According to DFT-PBE, InGaAl2O6 [R3] (+3% uniaxial strain along [11-20]) (remark: doubtful) has a harmonic average of the effective mass of holes over crystal directions of 1.681 m₀.
At the DFT (LDA) level, the scandium gallium aluminum nitride ScGa2AlN4 [Pm, No. 6] shows a harmonic average of the effective mass of holes over crystal directions of 2.490 m₀.
At the PBE+D2 level, the lithium silver oxide Li7AgO4 [P-43m, No. 215] shows a harmonic average of the effective mass of holes over crystal directions of 1.819 m₀.
According to DFT-PBE, Li4 Mn3 Nb3 O16 Te2 [Cm, No. 8] (+2.4% uniaxial strain along [010]) (remark: not the ground state) has a harmonic average of the effective mass of holes over crystal directions of 7.723 m₀, a largest local spin magnetic moment μ_spin of 3.998 μ_B, a strain energy of 3.198 meV atom⁻¹ and a tension-positive uniaxial stress of 3.336 GPa.